Simulation summary

1. the gas-phase protolysis Cu(P(CH3)3)Cp + HCl → Cu(P(CH3)3)Cl + CpH: ωB97X-D3(BJ) r(Cu–C) of the reacting bond in the first reactant 2.22 angstrom, Mayer bond order of the reacting Cu-C bond in the first reactant 1.34, Hirshfeld stockholder charge of the first reactant's copper atom 0.28 e, reacting H-Cl bond distance in reactant 2 1.28 angstrom, Mayer bond order (MBO) of the reactive H–Cl bond in the second reactant 0.99